formula & space group & theory & result \\
\hline
monoclinic I2Cl & C2 & r2SCAN+rVV10 & mh at 15° to [001] 0.96 m_e; mh* along b 3.2 m_e; hole mass 15° off the bc-plane normal 4.9 m_e \\
tetragonal InPt5As & P4/mmm & r²SCAN & elastic shear modulus 66.0 GPa; E 179 GPa; Poisson ratio 0.36; ρ 16.8 g cm⁻³; inverse volume compressibility 210 GPa; universal anisotropy factor AU 0.35 \\
tetragonal CuK2Br4 & P4/mmm & r2SCAN+U+rVV10 & net magnetic moment μ 0.00 Bohr magnetons per atom \\
orthorhombic SnSbO4 & Cmmm & r²SCAN & average atomic basin volume of tin from Bader analysis 10.5 Å³; average atomic basin volume of antimony from Bader analysis 11.9 Å³; average atomic basin volume of oxygen from Bader analysis 13.5 Å³ \\
orthorhombic Cu5Sc6Si & Cmmm & r²SCAN & stiffness coefficient c11 169 GPa; stiffness coefficient c12 45.6 GPa; stiffness coefficient c13 75.3 GPa; stiffness coefficient c22 165 GPa; stiffness coefficient c23 69.5 GPa; stiffness coefficient c33 147 GPa \\
monoclinic PdAgCaF6 & C2/c & r²SCAN & stiffness coefficient c11 84.3 GPa; stiffness coefficient c12 52.0 GPa; stiffness coefficient c13 36.1 GPa; stiffness coefficient c22 93.5 GPa; stiffness coefficient c23 37.8 GPa; stiffness coefficient c33 33.7 GPa \\
triclinic Mn8MoSc3 & P1 & r²SCAN & stiffness coefficient c24 -4.3 GPa; stiffness coefficient c25 -3.0 GPa; stiffness coefficient c26 -3.6 GPa; stiffness coefficient c34 1.9 GPa; stiffness coefficient c35 3.8 GPa; stiffness coefficient c36 1.7 GPa \\
orthorhombic Pa2La2Te7 & Imm2 & HSE & calculated band gap 0.00 eV \\
orthorhombic CoLaN3 & Cmmm & r²SCAN & Vzz at the La nucleus 11.0 ×10²¹ V/m²; electric field gradient asymmetry η at the lanthanum nucleus 0.59; magnitude of the La quadrupole coupling constant 54.6 MHz; position of the highest-frequency peak in the lanthanum NQR spectrum 11.3 MHz; Vzz at the Co nucleus -3.57 ×10²¹ V/m²; electric field gradient asymmetry η at the cobalt nucleus 0.44 \\
rhombohedral Ni2(SO4)3 (nickel(III) sulfate) & R-3 & r2SCAN+U shifted to the HSE06 gap & calculated absorption onset energy minus bandgap 0.00 eV; direct absorption onset at α = 10 μm⁻¹ 1.05 eV; 589 nm absorption coefficient due to k-conserving transitions 15 per μm; photovoltaic efficiency limit of a 0.5 μm film from direct optical transitions 31.7 % \\
rhombohedral Cr3VHf2 & R-3m & r²SCAN & interband part of Im ε(ω) at a photon energy of 0.5 eV 65; interband part of Im ε(ω) at a photon energy of 0.75 eV 59; interband part of Im ε(ω) at a photon energy of 1 eV 47; interband part of Im ε(ω) at a photon energy of 1.25 eV 45; interband part of Im ε(ω) at a photon energy of 1.5 eV 39; interband part of Im ε(ω) at a photon energy of 2 eV 33 \\
hexagonal NbFrTe3 & P6_3mc & r2SCAN+rVV10 & formation enthalpy -0.75 eV/atom \\
CsBeCrS3 & Cmcm & r²SCAN & effective electron mass in the c direction 0.35 m_e; electron effective mass along the a axis 6.4 m_e \\
tetragonal Al4PdRh5 & P4/mmm & r²SCAN & real dielectric function ε1(633 nm) -5.8; Im(ε) at 633 nm 19 \\
monoclinic C3H4CuN3S & P2_1/c & r2SCAN+rVV10 & stiffness coefficient c11 44.1 GPa; stiffness coefficient c12 18.8 GPa; stiffness coefficient c13 26.4 GPa; stiffness coefficient c22 38.0 GPa; stiffness coefficient c23 20.4 GPa; stiffness coefficient c33 45.9 GPa \\
rhombohedral HfSc2MnS6 & R3 & r²SCAN & mh (∥ ab) 2.7 m_e; c-axis hole effective mass 6.2 m_e \\
AcCr(PO4)2 & P-3 & r2SCAN+U & mh (∥ ab) 9.0 m_e; c-axis hole effective mass 2.5 m_e \\
Ac4N2Se2S & C2/m & r2SCAN+rVV10 & average partial charge on actinium by Bader partitioning 1.98 e; average partial charge on nitrogen by Bader partitioning -1.83 e; average partial charge on selenium by Bader partitioning -1.42 e; average partial charge on sulfur by Bader partitioning -1.42 e \\
orthorhombic Ag6La5Sr & Cmmm & r²SCAN & minimum La–Ag interatomic distance 3.25 Å; minimum Sr–Ag interatomic distance 3.36 Å \\
Y12Pd5In & Immm & r²SCAN & stiffness coefficient c44 24.7 GPa; stiffness coefficient c55 29.5 GPa; stiffness coefficient c66 20.9 GPa \\
N2S3O & Cc & r2SCAN+rVV10 & formation enthalpy 0.10 eV/atom \\
Zr2Cu2In & P42/mnm & r²SCAN & m(Cu) 0.06 μ_B \\
orthorhombic PdNiZr4 & Cmmm & r²SCAN & interband part of Im ε(ω) at a photon energy of 3 eV 15; interband part of Im ε(ω) at a photon energy of 5 eV 9.4 \\
monoclinic BiSbTe3 & P2_1/m & GW (G₀W₀@r2SCAN) & calculated lowest direct bandgap 0.97 eV; quasi-particle pole strength at the valence band top 0.76; renormalisation factor Z at the conduction-band minimum 0.77; calculated Eg (with SOC) 0.43 eV; calculated min. direct gap (incl. SOC) 0.59 eV \\